Computed values

Calculations on Mg3Al2N4 (space group C2/c, no. 15) with r2SCAN meta-GGA yield a c_v at 298 K of 0.848 kJ/(kg K). Calculations on Cs3NiF7 (space group P4/mbm, no. 127) with r2SCAN+U (remark: without LO-TO splitting) yield a maximum zone-center phonon frequency (no LO-TO splitting) of 655 cm-1. With r2SCAN+rVV10, we obtain for TiGeTe6 (space group C2/m, no. 12) (600 K) a lattice contribution to the thermal conductivity parallel to a of 0.28 W m-1 K-1, a LTC along the b-axis of 1.9 W m-1 K-1 and a lattice thermal conductivity along [001] of 0.40 W m-1 K-1. Calculations on NdPdGa (space group Pnma) with r2SCAN meta-GGA yield an EPC constant λ of 0.65, a Σλ_ν/λ for the three lowest phonon branches (ν = 1–3) of 33 %, a superconducting transition temperature neglecting 4f magnetic moments of 2.0 K, a T_c (anisotropic gap, no 4f moments) of 2.0 K, a McMillan superconducting critical temperature in the absence of 4f moments of 2.2 K and a critical temperature T_c from the Allen–Dynes formula with the 4f electrons treated as nonmagnetic of 2.3 K. Calculations on YIrSi3 (space group I4mm) with r2SCAN meta-GGA yield a ρ(300 K) of 25.0 micro-ohm cm. Calculations on CuAlSeS (space group I2_12_12_1, no. 24) with r2SCAN meta-GGA yield a maximum e_33 over all directions of 0.10 C m⁻², a largest longitudinal piezoelectric charge coefficient of 1.0 pC/N, a highest piezoelectric d constant for shear deformation of 1.9 pC/N, a hydrostatic piezoelectric strain coefficient (magnitude) of 0.0 pC/N, a largest longitudinal open-circuit electric field per unit uniaxial stress of 13.9 mV m/N and a highest electromechanical coupling constant K² (thickness mode) of 0.1 %. With r2SCAN+U, we obtain for La2FeGaO6 (space group P21/c) a max. phonon frequency of 689 cm-1, a first moment of the normalized phonon density of states of 309 cm-1, a Debye characteristic temperature from the first moment of the phonon spectrum of 593 K, a width of the largest phonon bandgap of 39 cm-1, a ZPVE of 57.5 meV atom⁻¹ and a c_v at 298 K of 0.406 kJ/(kg K). Calculations on SnIrSe (space group P21/c) with r2SCAN meta-GGA yield a Sn RMS displacement per axis at 298 K of 0.067 Å, an Ir RMS displacement per axis at 298 K of 0.057 Å and a Se RMS displacement per axis at 298 K of 0.064 Å. With HSE06 hybrid DFT, we obtain for RbPrS2 (space group R-3m, no. 166) a high-frequency relative permittivity of 4.37, a refractive index (RI) of 2.09, a double refraction of 0.226, a reflectance in the transparent region below the gap of 0.124 and an electronic contribution to the polarizability of 14.9 Å³ per formula unit. With r2SCAN meta-GGA, we obtain for Y6ZnSi2S14 (space group P3) a maximum e_33 over all directions of 2.15 C m⁻², a largest longitudinal piezoelectric charge coefficient of 65.1 pC/N, a highest piezoelectric d constant for shear deformation of 70.8 pC/N, a hydrostatic piezoelectric strain coefficient (magnitude) of 14.3 pC/N, a largest longitudinal open-circuit electric field per unit uniaxial stress of 179 mV m/N and a highest electromechanical coupling constant K² (thickness mode) of 22.7 %. With HSE06 with spin–orbit coupling, we obtain for electrons as charge carriers in SrCa(O2)2 (space group C2, no. 5) a S at carrier concentration 1e+18 cm⁻³ and T = 900 K of -748 μV K⁻¹, a S at carrier concentration 1e+19 cm⁻³ and T = 900 K of -550 μV K⁻¹, a S at carrier concentration 1e+20 cm⁻³ and T = 900 K of -352 μV K⁻¹ and a S at carrier concentration 1e+21 cm⁻³ and T = 900 K of -164 μV K⁻¹. Calculations on Mg5PdAg4 (space group P4/mmm) with r2SCAN meta-GGA yield a critical temperature T_c (Coulomb pseudopotential μ* = 0.10) of 0.00 K and a critical temperature T_c (Coulomb pseudopotential μ* = 0.16) of 0.00 K. Calculations on Pb7Br2F12 (space group P-6, no. 174) with r2SCAN meta-GGA yield a mean ε_∞ of 3.86. With r2SCAN with spin–orbit coupling, we obtain for holes in the valence band of thulium aluminium borate (space group R32, no. 155) (remark: The holes are so heavy that they may hop rather than move in bands, which the calculation assumes) a S at carrier concentration 1e+18 cm⁻³ and T = 300 K of 814 μV K⁻¹, a S at carrier concentration 1e+19 cm⁻³ and T = 300 K of 616 μV K⁻¹, a S at carrier concentration 1e+20 cm⁻³ and T = 300 K of 417 μV K⁻¹ and a S at carrier concentration 1e+21 cm⁻³ and T = 300 K of 217 μV K⁻¹. Calculations on the Nb 3d5/2 core level of Nb3Rh (space group Pm-3n, no. 223) with HSE06 hybrid DFT yield a BE relative to E_F of 201.78 eV. With r2SCAN meta-GGA, we obtain for CaZr(AsO4)2 (space group I-4m2) (remark: signs depend on the cell's orientation) an ionic part of the EO coefficient r51 of 2.45 pm/V and an ionic part of the EO coefficient r13 of 1.66 pm/V. With r2SCAN and PBEsol+U, we obtain for higher manganese silicide Mn4Si7 a high-frequency relative permittivity of 35.5, a refractive index (RI) of 5.96, a double refraction of 0.225, a reflectance in the transparent region below the gap of 0.508, an electronic contribution to the polarizability of 28.2 Å³ per formula unit and a highest infrared-active longitudinal optical mode frequency of 543 cm-1. Calculations on NiMnS4 (space group C2/m, no. 12) (600 K) with r2SCAN+rVV10 yield a κ-weighted median phonon group velocity for transport along the most conductive direction of 2.9 km/s and a median lifetime of heat-carrying phonons along the direction of highest thermal conductivity of 9.1 ps. With r2SCAN and r2SCAN+rVV10, we obtain for BaMgTe2 (space group Pnma) a static dielectric constant κ of 19.2. Calculations on BaSr(CO3)2 (space group C2/c) (at 300 K) with r2SCAN meta-GGA yield a frequency below which phonons contribute 50% of κ_L of 41 cm-1 and a frequency below which phonons contribute 90% of κ_L of 114 cm-1. With r2SCAN with spin–orbit coupling, we obtain for electrons as charge carriers in BiInS2 (space group C2/m, no. 12) (remark: The undoped crystal's own electrons and holes change the coefficient by 10 μV/K or more up to 10²⁰ per cm³ at 300 K, up to 10²⁰ at 600 K and up to 10²¹ at 900 K, and the second set's often at heavier doping and lower temperature too. Those values, of which some even have their sign reversed, hang on the overlap, and on giving electrons and holes the same relaxation time. r2SCAN can close a real gap. HSE06 gives these bands no gap) a S at carrier concentration 1e+18 cm⁻³ and T = 600 K of 20 μV K⁻¹, a S at carrier concentration 1e+19 cm⁻³ and T = 600 K of 19 μV K⁻¹, a S at carrier concentration 1e+20 cm⁻³ and T = 600 K of 7 μV K⁻¹ and a S at carrier concentration 1e+21 cm⁻³ and T = 600 K of -59 μV K⁻¹. Calculations on Sr2Ca2BiSbO (space group I4mm, no. 107) with HSE06 with spin–orbit coupling yield an intrinsic S at 600 K of -107 μV K⁻¹ and an intrinsic S at 900 K of -81 μV K⁻¹. With r2SCAN+rVV10, we obtain for Cs5Nb2S4Br9 (space group Immm, no. 71) a dν/dP of the highest-wavenumber mode of 3.5 cm-1/GPa, a Grüneisen parameter of the highest-frequency mode of 0.10, a minimum Grüneisen coefficient of vibrational modes with wavenumbers of at least 50 cm-1 of 0.02 and a K_0 of 16 GPa. With r2SCAN with spin–orbit coupling, we obtain for holes in the valence band of Mg3Ti2O7 (space group Cmc2_1, no. 36) a maximum PF/τ at 300 K of 9.8 ×10¹⁰ W/(m K² s), a maximum PF/τ at 600 K of 16 ×10¹⁰ W/(m K² s) and a maximum PF/τ at 900 K of 20 ×10¹⁰ W/(m K² s).